reactant adduct in the vapor-phase ligand-exchange step Rh(CH$_{2}$CHCH$_{2}$)(CO)$_{2}$ + In(CH$_{3}$)$_{3}$ → Rh(CH$_{3}$)(CO)$_{2}$ + In(CH$_{2}$CHCH$_{2}$)(CH$_{3}$)$_{2}$, calculated as a singlet / PW6B95-D3(BJ)//ωB97X-D3(BJ) (remark: not checked against measurements) / 298 K enthalpy referenced to the isolated reactants: -48.5 kJ mol⁻¹
hydroxylated monoclinic HfO2(-111), with 2.3 terminal OH and 2.3 bridging OH per nm², band of the torsion of OH bonded to Hf (mixed with the motion of the slab's own bonds; one mode per cell) at the reacting site before the step O-H* + RuCp2 → O-Ru(C5H5)* + CpH, 1.3 nm² cell / rev-vdW-DF2 (remark: not checked against measurements; less sure, as it couples to atoms that were held) / I$_{IR}$ per cell (E ⊥ surface): 19 km/mol